| Compound | Case | Theory | Remark | Result |
|---|---|---|---|---|
| V_O with 2 added H near the m-HfO₂(001)/a-SiO₂ interface | 2.0 Å into the amorphous SiO2 from interface 1 | TASK | one site in one model; a metastable level in HSE06; the passivant doesn't stay bonded at the defect; the same calculation in HSE06 missed its lab check | +4/+3 transition energy with respect to the valence-band top of monoclinic HfO₂ 3.60 eV |
| β-Si₃N₄(0001) with a mixed termination of 6.0 NH and 6.0 Cl per nm² | etch step (*N)2(*NH)SiCl + HCl(g) + H2O(g) → (*N)2SiCl2···*NH2 + H2O(g) (HCl adding across the Si-N back bond (to *NH), with H2O as the proton's relay), 1.50 nm² cell | HSE06-D3(BJ)//r²SCAN+rVV10 | not checked against measurements; the by-product is still bonded | adsorbed product complex energy with respect to the isolated reactants 1.49 eV; energy required to desorb the volatile reaction product 0.24 eV |
| Si | Cu in an interstitial position, charge 0, spin 1/2, about Td symmetry, nucleus: Si with 4 Si at 2.35 to 2.36 Å, 9.73 Å from the atom with the most spin, mean of 12 alike | PBEsol on HSE06 geometries | probably depends on the cell's size | local spin population from Voronoi analysis 0.005 electrons |
| NiCl* + H* → Ni* + HCl* on NiAl (100), Al-terminated surface | - | harmonic transition-state theory on r²SCAN+rVV10//rev-vdW-DF2 | the same calculation in rev-vdW-DF2 missed its lab check on barriers; freeing the products takes more than this barrier; the path's real top is probably higher; only an estimate, as no saddle converged; a reactant or product has no intact minimum | log10 k_fwd (s⁻¹ per site, unit coverages) at 200 °C -13.5; log10 k_fwd (s⁻¹ per site, unit coverages) at 300 °C -8.7; log10 k_fwd (s⁻¹ per site, unit coverages) at 400 °C -5.3 |